Calculated properties

| formula | case | theory | remark | result |
|---|---|---|---|---|
| monoclinic zirconium dioxide | C incorporated on the O sublattice complexed with Nb incorporated on the Zr sublattice (CO–NbZr), charge -1, on the O site with 4 Zr at 2.15 to 2.27 Å, atom: O with 2 Zr at 2.02 to 2.04 Å and 1 Nb at 2.28 Å, 2.3 Å from the defect | PBEsol ΔSCF on r²SCAN geometries | such values missed their lab check | core-level O 1s binding-energy shift (relative to the same site in the perfect crystal) -0.34 eV; core-level O 1s binding-energy shift (relative to the mean over O's sites in the perfect crystal) -0.56 eV |
| amorphous ternary oxide containing gallium and zinc in a mole ratio of 1 to 1 | O atom (neighbours Ga at 1.82 Å (which has 4 O), Zn at 2.01 Å (3 O), Zn at 2.07 Å (4 O), Ga at 2.10 Å (5 O); 2.61 Å from the defect) at an O vacancy with one H 2.2 Å away (charge -1; as H on metal; the missing O was bonded to 1 Ga and 3 Zn; the metals nearest to the vacant site are Zn at 1.5 Å, Zn at 1.9 Å, Zn at 2.1 Å, Ga at 2.3 Å and Ga at 3.4 Å) | HSE06 ΔSCF on r²SCAN geometries | not checked against measurements; a learned potential made the glass; the structure isn't a minimum in HSE06; metals trap two of the electrons; without the cell's charged background, about 0.2 eV higher per unit of positive charge | core-level O 1s binding-energy shift (relative to its element's mean in the defect-free film) -0.61 eV |
| clean (10-10)-oriented GaN surface | O atom (bonded to 2 O) of intact adsorbed O3, coverage 1.01 × 10¹⁴ cm⁻² | HSE06 ΔSCF on r²SCAN+rVV10 geometries | not checked against measurements; at best metastable, as a reacted form is lower; less sure, as electrons probably drifted into a level that the hole pulls down | core-level O 1s binding-energy shift (relative to O bonded to 2 O in gaseous O3) -9.06 eV |
| Si₄O₅N₂/Si(001) | O atom (bonded to 2 Si at 1.62 to 1.64 Å with an angle of 136°; 2.7 Å from the defect's centre; 0.1 Å into the Si from the interface) at interstitial O (charge 0; 0.5 Å into the Si from the interface) in a stack | r²SCAN ΔSCF on HSE06 geometries | atoms' shifts narrowly missed their lab check; one small model of the interface | core-level O 1s binding-energy shift (relative to the same atom without the defect) 0.26 eV |
| amorphous In-Zn oxide (In:Zn = 1:3) | O atom (of a hydroxyl; neighbours Zn at 1.99 Å (which has 4 O), Zn at 1.99 Å (3 O), Zn at 2.25 Å (4 O); H at 0.993 Å; 0.99 Å from the defect) at an O vacancy holding two H (charge +2; as one H on metal and a hydroxyl; the missing O was bonded to 4 Zn; nearest metals Zn at 1.9 Å, Zn at 1.9 Å, Zn at 2.1 Å, Zn at 3.2 Å and Zn at 3.4 Å) | r²SCAN ΔSCF | a learned potential made the glass; without the cell's charged background, about 0.2 eV higher per unit of positive charge | core-level O 1s binding-energy shift (relative to its element's mean in the defect-free film) 1.99 eV |
| α-cristobalite SiO₂ (101) with silanol number αOH = 4.9 nm⁻² (single silanols) | O atom (in C4H12NO3Si; bonded to H and O; donating an H bond to O) of the adsorbed product of the step O-SiH2(NEt2)* + O3 → O-SiH(NEt2)(OOOH)* (earlier: SiH2(NEt2)2 binds at O-H and loses NEt2 as HNEt2), coverage 0.61 × 10¹⁴ cm⁻² | r²SCAN ΔSCF on r²SCAN+rVV10 geometries | not checked against measurements; the product may have lower forms; less sure, as electrons probably drifted into a level that the hole pulls down | core-level O 1s binding-energy shift (relative to O bonded to O in gaseous O3) -1.90 eV; final-state (screening) part of the O 1s shift (relative to O bonded to O in gaseous O3) -1.26 eV |
| amorphous InGaZnO_x (In/Ga/Zn molar ratio 1/1/2) | O atom (neighbours Ga at 1.90 Å (which has 4 O), Ga at 1.90 Å (4 O), Ga at 2.04 Å (4 O); 2.67 Å from the defect) at an O vacancy with one H 3.1 Å away (charge -1; as H on metal; the missing O was bonded to 2 Ga and 1 Zn; the metals nearest to the vacant site are In at 1.8 Å, Zn at 2.1 Å, Ga at 2.7 Å, In at 3.0 Å and Ga at 3.1 Å) | LAK ΔSCF on r²SCAN geometries | not checked against measurements; a learned potential made the glass; it may ionize in a larger cell; metals trap two of the electrons, and in HSE06 such forms are almost never as stable as charge +1; without the cell's charged background, about 0.2 eV higher per unit of positive charge | core-level O 1s binding-energy shift (relative to its element's mean in the defect-free film) 0.45 eV |
| amorphous In-Ga oxide (In:Ga = 2:1) | O atom (of a hydroxyl; neighbours In at 2.12 Å (which has 6 O), Ga at 2.17 Å (6 O), In at 2.52 Å (4 O); H at 0.972 Å; 0.97 Å from the defect) at interstitial H (charge -1; as a hydroxyl; nearest metals In at 2.5 Å, Ga at 2.7 Å, In at 2.8 Å, In at 2.8 Å and Ga at 2.9 Å) | HSE06 ΔSCF on r²SCAN geometries | a learned potential made the glass; it may ionize in a larger cell; metals trap two of the electrons, and in HSE06 such forms are almost never as stable as charge +1; includes a lasting rearrangement of the glass; without the cell's charged background, about 0.2 eV higher per unit of positive charge | core-level O 1s binding-energy shift (relative to its element's mean in the defect-free film) 1.19 eV |
| HfO₂/Si(001) | O atom (bonded to 3 Hf at 2.00 to 2.17 Å; 3.5 Å from the defect's centre; 2.9 Å into the amorphous HfO2 from the interface) at an O vacancy with added H (charge +3; 0.5 Å into the amorphous HfO2 from the interface) in a stack | r²SCAN ΔSCF on HSE06 geometries | atoms' shifts narrowly missed their lab check; one small model of the interface; includes a wider rearrangement of the stack; atoms move off their sites; the passivant doesn't stay bonded at the defect | core-level O 1s binding-energy shift (relative to the same atom without the defect) 0.99 eV |
| a-Al₂O₃/β-Ga₂O₃(-201) | O atom (bonded to 3 Al at 1.80 to 1.90 Å; 2.9 Å from the defect's centre; 4.5 Å into the amorphous Al2O3 from the interface) at an O vacancy (charge 0; 1.9 Å into the amorphous Al2O3 from the interface) in a stack | PBEsol ΔSCF on HSE06 geometries | atoms' shifts narrowly missed their lab check; one small model of the interface; the glass has partly ordered; includes this model's interface dipole | core-level O 1s binding-energy shift (relative to the mean line inside the β-Ga2O3 without the defect) -0.86 eV; initial-state part of the O 1s shift (relative to the mean line inside the β-Ga2O3 without the defect) -1.45 eV; final-state (screening) part of the O 1s shift (relative to the mean line inside the β-Ga2O3 without the defect) 0.59 eV |
| fluorinated monoclinic HfO₂(-111) with a surface F density of 18.3 × 10¹⁴ cm⁻² | O atom (bonded to C, and to Hf of the surface) of intact adsorbed CF3COOH, coverage 0.76 × 10¹⁴ cm⁻² | PBEsol ΔSCF on r²SCAN+rVV10 geometries | not checked against measurements; the surface is metastable, as it has a lower form; a bond of the surface opens | core-level O 1s binding-energy shift (relative to O bonded to C in gaseous CF3COOH) 0.33 eV |
| amorphous In₂O₃ | O atom (neighbours In at 2.16 Å (which has 5 O), In at 2.17 Å (5 O), In at 2.21 Å (5 O), In at 2.22 Å (6 O)), quenched sample no. 6, free of defects | LAK ΔSCF on r²SCAN geometries | not checked against measurements; a learned potential made the glass | core-level O 1s binding-energy shift (relative to its element's mean in the defect-free film) 0.68 eV |